{"compound": "He2CoFeF6", "space_group": "P4/mmm", "method": "r2SCAN+U fit to orders", "magnon bandwidth by the fit to orders [meV]": 108, "Curie-Weiss temperature by the fit to orders [K]": -832, "magnon speed by the fit to orders [km/s]": 28.4, "mean-field Néel temperature by the fit to orders [K]": 768}